Simulation summary

Formula, Symmetry, Case, Method, Remark, Result
α-quartz O2Si, P3_221, "N_{O}–P_{Si} complex, charge -1, spin 1/2, about C1 symmetry, nucleus: Si with 4 O at 1.60 to 1.63 Å, 2.98 Å from the atom with the most spin", HSE06, this charge is never the stable one; the isotropic part lacks core polarization, isotropic hyperfine constant a(²⁹Si) 12.9 MHz; silicon-29 dipolar hyperfine coupling constant (A∥ − A_iso)/2 0.53 MHz
splitting of CNC(CH3)NCO* into co-products CH3C(N)NC* and CO* on the (111) face of iridium, -, -, harmonic transition-state theory on optB88-vdW//rev-vdW-DF2, the same calculation in rev-vdW-DF2 missed its lab check on barriers, "log10 of the forward rate constant in s⁻¹ at 200 °C 7.6; log10 of the forward rate constant in s⁻¹ at 300 °C 8.8; log10 of the forward rate constant in s⁻¹ at 400 °C 9.6; log10 of the reverse rate coefficient in s⁻¹ per surface site at 300 °C, for unit coverages of the reacting species 4.5"
amorphous In-Zn oxide (In:Zn = 1:1), -, "O atom (neighbours Zn at 1.92 Å (which has 4 O), Zn at 1.95 Å (4 O), Zn at 1.97 Å (3 O), In at 2.28 Å (6 O); 3.37 Å from the defect) at an O vacancy (charge +1; the missing O was bonded to 1 In and 2 Zn; nearest metals Zn at 1.7 Å, Zn at 2.0 Å, In at 2.4 Å, In at 3.4 Å and Zn at 3.6 Å)", r2SCAN, a learned potential made the glass; the structure isn't a minimum in HSE06; it may ionize in a larger cell; this form is never the stable one in HSE06, s-orbital spin population in the atom's PAW sphere 0.004 electrons; p component of the local spin magnetization in the PAW sphere 0.047 electrons
reduced-density amorphous InGaZnO4 (ρ = 5.24 g cm⁻³), -, "O vacancy holding two H (charge +1; as two H on metals; the missing O was bonded to 2 Ga and 2 Zn; nearest metals Ga at 1.8 Å, Zn at 2.1 Å, Ga at 2.7 Å, Zn at 3.0 Å and Zn at 3.6 Å)", HSE06 on r2SCAN geometries, not checked against measurements; a learned potential made the glass; the structure isn't a minimum in HSE06; this form is never the stable one in HSE06, "second-moment width √M_2 of the full In, Ga and H ESR hyperfine envelope 17.9 mT; standard deviation of the full EPR spectrum due to In, Ga and H hyperfine splittings excluding the largest-contributing nucleus 6.2 mT; fractional spin participation ratio in a supercell of approximately 170 atoms 0.028"
V_O with added N near the a-HfO2/a-In2O3 interface, -, 1.0 Å into the amorphous HfO2 from interface 1, TASK, one site in one model; shallow levels aren't counted; includes a wider rearrangement of the stack, lowest-formation-energy charge state with the Fermi level at the valence band edge of amorphous In2O3 4 e; stable defect charge for the Fermi level at the bottom of the conduction band of amorphous In2O3 -1 e
"bare NiSi (010) substrate (Pnma axes, b < a, c)", -, "surface Ni atom (bonded to 4 Si, and to Cl of the adsorbate; 0.2 Å above the adsorbate-free surface's top heavy atom) beside intact adsorbed TaCl5, coverage 0.89 per nm²", r2SCAN ΔSCF on r2SCAN+rVV10 geometries, "its lab check passed, but had no case like this; the thin slab distorts; the surface is metastable, as it has a lower form; its calibration, in a metal, may not carry over; at best metastable, as a reacted form is lower", "Ni 2p3/2 binding energy (referenced to the Fermi level, calibrated to one measured line) 852.92 eV"
amorphous HfO2 with 6.7 OH per nm², -, "surface Hf atom (bonded to 6 O, and to Cl of the adsorbate; 3.2 Å below the adsorbate-free surface's top heavy atom) beside intact adsorbed TiCl4, coverage 0.84 per nm²", r2SCAN+rVV10, "one small patch, and a learned potential made the glass; a bond of the surface opens", minimum bond distance r_min(Hf–O) 2.00 Å; max. Hf-O bond distance 2.27 Å; distance from surface Hf to the bonded Cl atom of the adsorbate 2.65 Å
bare RuAl (110) substrate, -, "C atom (bonded to 3 H and C; C-C 1.52 Å) of intact adsorbed GaEt3, coverage 1.00 per nm²", r2SCAN ΔSCF on r2SCAN+rVV10 geometries, "its lab check passed, but had no case like this; partly dissociated, with a bond stretched by over 18%; at best metastable, as a reacted form is lower", "C 1s binding energy (referenced to the Fermi level, calibrated to one measured line) 284.41 eV"
gaseous Mg(acac)2(AsH3), -, acac: acetylacetonato, PBE0-D3(BJ), -, total dipole moment 0.35 D; E_HOMO -6.66 eV; theoretical H-L gap 5.36 eV; E_ZPE 654.5 kJ/mol; S°(298 K) 662 J/(mol K); strongest IR band position (harmonic) 1650 cm-1
gaseous Mo(allyl)3⁻, -, "singlet, anion of: tris(allyl)molybdenum", ωB97X-D3(BJ), -, ZPE 5.713 eV
ion-pair production in the gas phase (e + ZrOCl2 → ZrOCl⁺ + Cl⁻ + e), -, -, r2SCAN-D4//ωB97X-D3(BJ), not checked against measurements, "E_th (thermochemical, 0 K) 8.66 eV"
a-In–Ga–Zn–O with cation ratio In:Ga:Zn = 1:3:2, -, "O atom (bonded to 1 In, 1 Ga and 1 Zn at 1.83 to 2.07 Å), defect-free, quenched sample 5", r2SCAN with semicore states, such values missed their lab check; a learned potential made the glass, ¹⁷O quadrupole coupling constant (C_Q) 5.22 MHz
"SiI3CH2CHCH2* dissociation to SiI2CH2CHCH2* + I* on Si-terminated RhSi(011), a MnP-type structure indexed with b < a < c", -, -, rev-vdW-DF2, -, "Si-I bond length in the transition state (breaking bond) 3.22 Å; transition-state imaginary-mode wavenumber with immobile slab atoms, sign dropped 11 cm-1; transition-state net Bader charge of the adsorbate -1.00 e; ΔE_ZPE‡ for the forward reaction -0.04 eV"
otherwise clean Si(001)-2×1, -, "reaction F* + H* → HF(g) (recombinative desorption) at neighbouring atoms of two dimers in one row (Ge-F and Ge-H), 2.36 nm² cell", transition-state theory on r2SCAN+rVV10, "this method missed its lab check on barriers; a state with two lone dangling bonds may have a lower, spin-polarized form", base-10 logarithm of the barrier-crossing rate constant in s⁻¹ at 400 °C 1.5; base-10 logarithm of the barrier-crossing rate constant in s⁻¹ at 600 °C 4.2; base-10 logarithm of the barrier-crossing rate constant in s⁻¹ at 800 °C 5.8; base-10 logarithm of the barrier-crossing rate constant in s⁻¹ at 1000 °C 7.0
"dissociative electron ionisation of an isolated GeH3(SiH3) molecule into GeH2(SiH3)⁺, atomic hydrogen and 2 outgoing electrons", -, -, r2SCAN-D4//ωB97X-D3(BJ), not checked against measurements, "E_th (thermochemical, 0 K) 11.01 eV"
O⁺ fragment ion production via e⁻ + POCl2 → PCl2 + O⁺ + 2e⁻ in the gas phase, -, -, r2SCAN-D4//ωB97X-D3(BJ), not checked against measurements, "E_th (thermochemical, 0 K) 18.70 eV"
zinc-blende AlP, F-43m, Mo on Al's site, r2SCAN with HSE06 band edges, less sure for a partly filled d or f shell, trap level E_t − E_v (+/0) 1.62 eV; donor ionization energy (+/0) 0.66 eV
thermal ALD growth of Mo on the Mo(321) surface by alternating pulses of (η5-C5H5)Mo(CO)2(NO) and H2O, -, "doses: 10 Pa for 2 s then 100 Pa for 10 s, with 5 s purges", a mean-field microkinetic model on rev-vdW-DF2 (worse than guessing on published processes), "this model missed its lab check; every site acts as a step edge in the model; the model has no sink for the precursor's carbon, so any that stays limits growth; no sign that the precursor is stable; saturation is unsure, as dense layers rebuild the surface; rests on which adsorbates are assumed to crowd each other; the precursor may go on decomposing, so the real window may end far lower; the film may be impure", T_max of the ALD window (temperature scan from 50 to 400 °C) 400 °C
gaseous HfF4⁻, -, "doublet, anion of: hafnium tetrafluoride", ωB97X-D3(BJ), -, ZPE 0.171 eV; maximum harmonic vibrational wavenumber 568 cm-1
"SiI2N(CH3)2(ads) on TiSi2(021) (C49 structure, Si termination, a < c < b)", -, -, rev-vdW-DF2, "some starts fell apart, so it may be short-lived", net Bader charge of the adsorbate -0.71 e; Δφ on adsorption at 1.36 nm² per adsorbate -0.70 eV; highest adsorbate normal-mode frequency (harmonic approximation) 3040 cm-1
gas-phase reaction BiPh3 + NH3 → BiPh2(NH2) + C6H6, -, -, ωB97M(2)//PBE0-D3(BJ), not checked against measurements, ΔH_rxn at 298 K 3.4 kJ/mol
w-AlN with Be at 18.8% of the metal sites and charge-balancing vacancies at 6.25% of the N sites, -, "stress-free, one quasi-random Al39Be9N45 cell, single domain", LDA, not checked against measurements, stiffness coefficient C11 336 GPa; stiffness coefficient C12 130 GPa; stiffness coefficient C13 107 GPa; stiffness coefficient C33 312 GPa; stiffness coefficient C44 99 GPa
the reaction Rh(Cp)* → Rh* + (Cp)* on Al/Rh-terminated RhAl(110), -, -, optB88-vdW//rev-vdW-DF2, this method puts whole depositions too far uphill, reaction energy for separately adsorbed reactants and products 0.86 eV
isolated system of one neutral calcium atom and one neutral scandium atom, -, "lowest electronic state found, the interaction energy over the bare nuclei's repulsion", scalar-relativistic r2SCAN, not checked against measurements, screening function of the repulsive pair potential at 1.1 Å 0.0105; screening function of the repulsive pair potential at 1.2 Å 0.00778; screening function of the repulsive pair potential at 1.3 Å 0.00575; screening function of the repulsive pair potential at 1.4 Å 0.00419; screening function of the repulsive pair potential at 1.5 Å 0.00302; screening function of the repulsive pair potential at 1.6 Å 0.00215